Within PBEsol, Hf at the Ti position in trigonal TiNi2Si6 (space group P-3m1) (1 out of 4) is found to have a substitution energy of 0.09 eV.
Ga substituting for Al (10-fold site) in ScV4Al8 (space group I4/mmm) (1 in 16) was studied in LDA (remark: doubtful: it includes the strain energy of another functional's geometry), where its substitution energy equals -0.08 eV.